CuBaAsS4 (I-4) was studied in r2SCAN+rVV10, where its average electron effective mass equals 1.50 mₑ.
Ba2Au2Zn3 (C2/m) was studied in DFT (r2SCAN), where its modulus of elasticity in shear equals 16.9 GPa, its Young's modulus equals 45.7 GPa, its Poisson ratio (ν) equals 0.35, its ρ equals 8.22 g/cm^3, its inverse volume compressibility equals 49.6 GPa and its universal anisotropy index A^U equals 0.67.